Calculated properties

When orthorhombic C₂H₆Br₅SeTa (Cmc2₁, No. 36) (biaxially strained by -0.8% in the (100) plane) is calculated with r²SCAN+D3(BJ), the hole mass (harmonic mean over directions) is 2.189 m_e, the energy relative to the unstrained cell is 0.197 meV/atom and the mean in-plane stress, positive in tension is -0.167 GPa. When rhombohedral Sc₃Y₂Ga₂N₇ (R3m, No. 160) is calculated with HLE16, the hole mass (harmonic mean over directions) is 0.586 m_e.